Calculated properties

* the gas-phase reaction HfCpCl3 + Si(OOH)(OSiH3)3 → Hf(OOSi(OSiH3)3)CpCl2 + HCl, second reactant: a molecular model of a hydroperoxide; surface modeled: silica: ωB97X-D3(BJ) (remark: another of the model's groups binds in the highest saddle, which may lie too low) molar activation entropy from infinitely separated reactants along the singlet reaction path at 1 bar and 298 K -234.5 J/(mol K), ZPE correction to the singlet barrier height measured from the isolated reactants -7.4 kJ mol⁻¹
* clean Ru(0001), reaction [C2H3O2]* + HfCp2Cl2 → Cl* + [C2H3O2]Hf(C5H5)2Cl* (HfCp2Cl2 = dichlorobis(cyclopentadienyl)hafnium) at a full inhibitor layer of acetic acid (bound by AcOH → C2H3O2* + ½ H2; 7.6 per nm²), 1.57 nm² cell, gas at 10 Pa: transition-state theory on optB88-vdW//r2SCAN+rVV10 (remark: not checked against measurements; from a constrained structure, not a true saddle; the final products' energy is unknown; with estimated vibrations) lg(r$_{net}$ / s⁻¹) per site, competing pathways excluded, T = 150 °C -42.5, lg(r$_{net}$ / s⁻¹) per site, competing pathways excluded, T = 250 °C -34.8, lg(r$_{net}$ / s⁻¹) per site, competing pathways excluded, T = 350 °C -29.6
* dication [Zn(C$_2$H$_3$N$_3$)$_2$(H$_2$O)$_4$]²⁺ in water, octahedral, singlet, ligand bound by 2 ring N, protonated at ring N ×2; ligand, in any protonation state: 1,2,4-triazole: B3LYP-D4/C-PCM with no outer waters O–H distance for the bond involving the most positive hydrogen atom 0.971 Å, ZPE 581.9 kJ mol⁻¹, coordination number of zinc 6
* monolayer α-In$_2$Se$_3$ (tetrahedral side down) sliding over monolayer α-In$_2$Se$_3$ (tetrahedral side up) from the AcBbA BcCaB to the AcBbA CaAbC configuration, at +4% biaxial strain, sites lettered from the bottom, anions in capitals: r2SCAN+rVV10 (remark: not checked against measurements) monolayer 2D elastic constant C11 56.5 N/m, monolayer 2D elastic constant C12 22.7 N/m
* OH-terminated a-InGaZnO$_4$ (rearranged) after substitution of Br for 6.9 OH per nm², 1.16 nm² cell: r2SCAN+rVV10 (remark: a rebuilt layer, which a real surface needn't reach; one patch of a glass that a learned potential made) valence band edge of the top half of the slab, referenced to the vacuum level -7.18 eV, E$_{LUMO}$ − E$_{vac}$ for the upper half of the slab -5.39 eV
* Si (silicon), substitutional C impurity complexed with a F interstitial defect, charge +1, C1 but nearly Cs symmetry, local vibrational mode: the 3rd highest of 4, mainly a stretch of Si-F: PBEsol at r2SCAN's lattice vibrational wavenumber in the harmonic approximation using a cell with 64 sites and a single k point 548 cm-1
* H$_3$O⁺-assisted cleavage of the In–N bond by HF in water for the In(OH)$_2$(H$_2$O)-NHIn(OH)$_2$(H$_2$O) cluster model of InN, 3 further explicit waters, etchant at 1 mol/L, its parts already together, a path on which the metal first binds the new group: ωB97M-V/C-PCM//B3LYP-D4 (remark: this method missed its lab check; the metal has fewer neighbors than in many solids, so may react far more easily than its film; the metal may hold too few waters; ωB97M-V's barriers on metals are below measured ones; forms with a further bridge, which can be much lower, were left out) ΔG‡ at 25 °C (maximum rise in G from the reactants or any prior minimum) 76.1 kJ mol⁻¹, log10 of the Eyring rate constant per bond (s⁻¹) at 25 °C and 1 M preassociated etchant -0.5
* β-Ga2O3 [C2/m], N on O's site next to a vacancy of O, charge 0, spin 1/2, on the O site with 3 Ga at a mean 1.91 Å and the O site with 4 Ga at a mean 2.01 Å, about Cs symmetry, nucleus: O with 3 Ga at 1.84 to 1.94 Å, 3.48 Å from the atom with the most spin, mean of 2 alike: r2SCAN on HSE06 geometries (remark: this charge is never the stable one) ¹⁷O nuclear quadrupole coupling e²Qq/h 6.50 MHz, Voronoi spin population of the atom 0.012 electrons
* additional copper atom in the amorphous Ru$_{46}$W$_{28}$N$_{26}$ matrix, relaxed from the largest voids, mean over sites: DFT (r2SCAN) (remark: this method missed its lab check; a learned potential made the glass; the glass settled further at some sites; single hops understate the barrier to diffusion) minimum single-hop barrier 1.19 eV, saddle-point solution energy of the lowest-barrier hop vs. bulk Cu 1.55 eV
* SiMe3(NEt2) adsorbed on bare β-Mo2N(001), coverage 0.69 per nm², intact: rev-vdW-DF2 (remark: the surface is metastable, as it has a lower form) d$_{min}$(H_ads-Mo_surf) 2.12 Å
* CH$_2$CHOH* dissociation to CH$_2$COH* + H* at the (111) surface of iridium: harmonic transition-state theory on rev-vdW-DF2 (remark: this method missed its lab check on barriers) log10 of the rate constant of the forward reaction in s⁻¹ at 200 °C 9.5, log10 of the rate constant of the forward reaction in s⁻¹ at 300 °C 10.1, log10 of the rate constant of the forward reaction in s⁻¹ at 400 °C 10.6, log₁₀(k_−1/s⁻¹), reverse step, per site with θ = 1 for each reacting adsorbate, T = 300 °C 5.2, base-10 logarithm of the reactive sticking coefficient at 300 °C 0.0
* (0001)-oriented α-Al$_2$O$_3$ with its surface hydroxylated to 15.3 bridging OH per nm², Si atom (bonded to 2 H, and to O of the surface) of intact adsorbed SiH2, coverage 0.73 per nm²: PBEsol ΔSCF on r2SCAN+rVV10 geometries (remark: not checked against measurements) Si 2p3/2 binding energy shift relative to Si bonded to 2 H in gas-phase SiH$_2$ -4.20 eV
* a-SiO$_2$ slab with 4.1 surface OH per nm², tricarbonyl(trimethylenemethane)ruthenium adsorbed on a full inhibitor layer of HCOOH (bound by HCOOH + OH* → CHO2* + H2O; 4.1 per nm²), 1.45 nm² cell: HSE06-D3(BJ)//r2SCAN+rVV10 (remark: not checked against measurements; one patch of a glass that a learned potential made; the slab has a lower form) energy of molecular adsorption, with negative values meaning bound -0.59 eV
* gaseous CH3NCNCH3: PBE0-D3(BJ) d(C-H) 1.09 Å, minimum C-N distance 1.210 Å, longest C-N bond length 1.44 Å
* Pd at the Σ3 (111)[1-10] symmetric tilt grain boundary in bcc Mo, most stable interstitial site, one solute atom per 0.69 nm²: DFT (r2SCAN) (remark: this method missed its lab check) E$_{seg}$ relative to a substitutional site in bulk Mo (negative if bound) -0.18 eV
* Ru(cyclo[CCHCHCHCH]) adsorbed on Al-terminated RuAl(100): rev-vdW-DF2 adsorbate net charge from Bader charge analysis -2.12 e, work function change upon adsorption at one adsorbate per 1.07 nm² 0.40 eV, largest harmonic frequency of the adsorbed species 3146 cm-1
* clean TiSi$_2$(001) with the C54 structure, reaction Ru(tmm)(CO)3 → Ru(tmm)(CO)2* + CO* (Ru(tmm)(CO)3 = tricarbonyl(trimethylenemethane)ruthenium) at a full inhibitor layer of acetylacetone (enol) (bound by Hacac → C5H7O2* + H*; 2.6 per nm²), 1.57 nm² cell: r2SCAN+rVV10 (remark: not checked against measurements; a higher saddle may lie on the way; from a constrained structure, not a true saddle; the inhibitors move aside, over an unknown barrier; the slab has a lower form) saddle-point energy relative to the isolated reactants 1.62 eV, activation barrier from the adsorbed state 2.12 eV, inhibitor-induced shift in transition-state energy (inhibited minus uninhibited surface, each at its best site) 4.01 eV
* two-atom system of uncharged Sn and Ba in free space, lowest electronic state found, head-on collision, by centre-of-mass energy: scalar-relativistic ωB97M-V (remark: not checked against measurements) closest-approach distance at 1 eV 2.384 Å, closest-approach distance at 3 eV 2.195 Å, closest-approach distance at 10 eV 1.921 Å, closest-approach distance at 30 eV 1.631 Å, closest-approach distance at 100 eV 1.294 Å, closest-approach distance at 300 eV 1.012 Å
* substitutional O atom in the top layer of W(100), O relaxes off the site: BEEF-vdW on rescaled rev-vdW-DF2 geometries (remark: the same calculation in rev-vdW-DF2 missed its lab check on pure metals; metastable, as the impurity lies lower away from the site) substitution energy of O for W (O referenced to gas-phase H$_2$O minus H$_2$, W to solid W) -0.69 eV, E$_{seg}$ (vs. equivalent site 4.6 Å deep, negative when this site is preferred) -4.37 eV
* InP (F-43m) with Mg replacing 1.56% of the In atoms (3.1×10²⁰ cm⁻³), periodic array of neutral dopants, at the undoped r2SCAN+rVV10 lattice, no spin-orbit coupling: TASK on r2SCAN geometries (remark: not checked against measurements) VBM energy of the doped crystal relative to the pristine VBM, after alignment at the host cores 0.023 eV, retained spectral weight at the valence band maximum (VBM) 99 %, atom-projected weight of Mg at the valence band edge E$_V$ 0.1 %, shift of the conduction band minimum on doping, referenced to the host atomic cores 0.040 eV, retained spectral weight at the conduction band minimum (CBM) 98 %, percentage contribution of magnesium to the conduction band minimum (CBM) 0.1 %
* a-InGaO (In:Ga = 3:1), O atom (bonded to 3 In at 2.02 to 2.11 Å), defect-free, quenched sample 2: HSE06 on r2SCAN geometries (remark: such values missed their lab check; a learned potential made the glass) C_Q(¹⁷O) 5.21 MHz
* bcc Mo(110) / Al2Mo-terminated R-3c Al5Mo(0001) junction, listed from the bottom up, matched at 15:5 surface cells, strained by up to 2.7%, close-packed rows parallel: DFT (PBEsol) (remark: the same calculation in r2SCAN missed its lab check; an idealized interface) work of adhesion between lower Mo and upper Al$_5$Mo 4.52 J/m^2
* wurtzite GaN [P63mc], S migration by the vacancy mechanism, path: the lowest for long-range travel within one plane, on N's site, paired with a vacancy of N, charge +2: DFT (r2SCAN) (remark: the pair may not be bound; a rival form or path lies close; a doubtful electronic state; not checked against measurements) E$_m$(ΔV/V$_0$ = -1.5%, hydrostatic strain) 4.247 eV, E$_m$(ΔV/V$_0$ = +1.5%, hydrostatic strain) 4.152 eV, migration barrier E$_m$ (ε$_{biaxial}$ = -2%, (001) plane) 4.400 eV, migration barrier E$_m$ (ε$_{biaxial}$ = +2%, (001) plane) 3.966 eV, E$_m$ under [100] uniaxial stress at -1% strain (most favourable orientation) 4.157 eV, E$_m$ under [100] uniaxial stress at +1% strain (most favourable orientation) 4.114 eV
* two-atom system of uncharged P and Ar in free space, lowest electronic state found, relative to the separate atoms: scalar-relativistic CCSD(T) (remark: not checked against measurements) interaction energy at a separation of 2.8 Å 0.358 eV, interaction energy at a separation of 3 Å 0.176 eV, interaction energy at a separation of 3.25 Å 0.062 eV, interaction energy at a separation of 3.5 Å 0.013 eV